First-principles data

1. CdZnTe2 (P-4m2), neutral Cd vacancy, 32-atom cell, from the pure elements: LDA (remark: doubtful: it includes the strain energy of another functional's geometry) formation energy 2.17 eV
2. Zn3CdSn2O8 (Pm), neutral O interstitial, 28-atom cell, from the pure elements: rev-vdW-DF2 (remark: doubtful: it includes the strain energy of another functional's geometry) formation energy 1.33 eV
3. CaCo2P2 (I4/mmm), neutral P-on-Co antisite, 25-atom cell, from the pure elements: SevenNet-l3i5 (machine-learned potential) formation energy 2.08 eV
4. rhombohedral graphite (carbon) (R-3m), neutral C self-interstitial, 32-atom supercell, referenced to the pure elements: AIREBO (force field) (remark: doubtful: it includes the strain energy of another functional's geometry) formation energy 5.86 eV
5. WMoSi<sub>4</sub> (Cmme), neutral W-on-Mo antisite defect, 36-atom supercell, referenced to the pure elements: PET-OMat-S (machine-learned potential) formation energy 0.47 eV
6. CoNiSi<sub>4</sub> (P4/mmm), neutral Co-on-Ni antisite defect, 24-atom supercell, referenced to the pure elements: MACE-MPA-0 (machine-learned potential) formation energy -0.36 eV
7. orthorhombic lanthanum dititanate (Cmc2<sub>1</sub>), neutral F interstitial, 44-atom supercell, referenced to the pure elements: GGA-PBE formation energy -0.64 eV
8. WMoRu<sub>6</sub> (P-6m2), neutral Ru vacancy (site 2 of 2), 24-atom supercell, referenced to the pure elements: GGA-PBEsol formation energy 3.00 eV
9. AuCuSnBi (P3m1), neutral Au vacancy, 36-atom supercell, referenced to the pure elements: SevenNet-l3i5 (machine-learned potential) formation energy 0.67 eV
10. epsilon-triiron nitride, neutral Fe vacancy, 24-atom simulation cell, Fe-rich chemical potentials: MACE-MPA-0 (machine-learned potential) formation energy 1.14 eV
11. silver pertechnetate (I4<sub>1</sub>/a), neutral Ag-on-Tc antisite defect, 24-atom supercell, referenced to the pure elements: LDA formation energy 10.00 eV
12. Mg2BVO6 (R3), neutral B vacancy, 40-atom cell, from the pure elements: GGA-PBEsol formation energy 9.98 eV